Calculated properties

Task: estimate the optPBE-vdW result for EuCo2P2 (I4/mmm, tetragonal).
Answer: density of states within about 0.2 eV of the Fermi energy 1.047 states/eV per atom, near-E_F spin polarization 60.45 % and maximum site-projected spin moment 6.411 Bohr magnetons

Task: estimate the r²SCAN result for P substituting for Bi in Ba2BiSbO6 (R-3) (1 in 4).
Answer: unit cell dimension a 6.042 Å, c lattice constant 14.84 Å, ⟨d⟩ from the doped site to its 6 NNs 2.263 Å and volume change per atom -0.499 %

Task: estimate the vdW-DF-cx result for Co substituting for Ir in Sc2Ir (Fd-3m) (1 in 8).
Answer: density of states within about 0.4 eV of the Fermi energy 0.831 states/eV per atom

Task: estimate the vdW-DF-C09 result for substitutional Si on the Al site (Si_Al) (next to 2 Al and 6 Au) in La2Au7Al3 (P2/m, monoclinic) (1 in every 6 substituted).
Answer: density of states within about 0.4 eV of the Fermi energy 0.436 states/eV per atom

Task: estimate the HSE06 result for the LuBiO4(100) surface (P21/c, monoclinic) (t_film = 7.6 Å).
Answer: calculated E_g 2.0 eV

Task: estimate the HSE06 result for substitutional Br on the I site (Br_I) in Cr2Se2ClI (Pmm2, orthorhombic) (1 in every 4 substituted) (remark: doubtful: it includes the strain energy of another functional's geometry).
Answer: substitution energy -0.6 eV

Task: estimate the r²SCAN result for Ca substituting for Na in NaH3PNO3 (P63) (1 in 6) (remark: doubtful).
Answer: ⟨d⟩ from the doped site to its 6 NNs 2.355 Å

Q: What does r²SCAN+D3(BJ) give for Li2Y2IBr7 (Cm, monoclinic)?
A: The directional harmonic mean hole mass ⟨1/m_h*⟩⁻¹ is 1.043 m_0 and the LiYI4–LiYBr4 mixing energy (P2/m endmembers as reference) is 3.981 meV/atom.

Task: estimate the TM result for the cobalt phosphoselenide(010) surface (Pca21, orthorhombic) (t_film = 11.1 Å).
Answer: CBM depth below vacuum 4.6 eV

Task: estimate the SevenNet-l3i5 (machine-learned potential) result for substitutional S on the O site (S_O) in antiperovskite Sr3SnO (1 in every 7 substituted).
Answer: substitution energy 2.2 eV

Task: estimate the PBEsol result for Lu2NBi (P4/nmm, tetragonal).
Answer: density of states within about 0.4 eV of the Fermi energy 0.131 states/eV per atom

Task: estimate the rSCAN result for substitutional Mo on the Si site (Mo_Si) in A15 trivanadium silicide (Pm-3n, cubic) (1 in every 8 substituted) (remark: doubtful: it includes the strain energy of another functional's geometry).
Answer: substitution energy 1.7 eV

Q: What does AM05 give for a neutral interstitial Li atom (Li_i) in Mn2VPO7 (Cm, monoclinic) (33-atom supercell) (remark: doubtful)?
A: The calculated largest energy gap near the Fermi level is 0.791 eV.

Task: estimate the PBEsol result for a neutral missing Na atom (V_Na) in CsNa2CuO2 (I4/mmm, tetragonal) (30-atom supercell).
Answer: calculated largest energy gap near the Fermi level 1.878 eV and calculated HOMO-LUMO gap 0.000 eV

Q: What does r²SCAN give for neutral Co on the Ni site (Co_Ni) (site 5 of 5) in Co3Ni5 (Pmm2, orthorhombic) (32-atom supercell)?
A: The average outward movement of the atoms coordinating the defect site is -0.002 Å and the largest atomic shift in the host crystal is 0.016 Å.

Q: What does HLE17 give for the TiPdAu2(100) surface (Pmmn, orthorhombic) (t_film = 7.0 Å)?
A: The density of states within about 0.2 eV of the Fermi energy is 1.065 states/eV per atom.